Calculated properties

Crystal  System  Functional  Remark  Trap depth below E_C of the (+2/0) level, with the energetically preferred site taken for each charge [eV]
vacant O site in amorphous InGaZnO4 (3 K/ps quench)  model 2 (168 atoms/cell)  DD-PBE0  a learned potential made the glass; not checked against measurements  0.11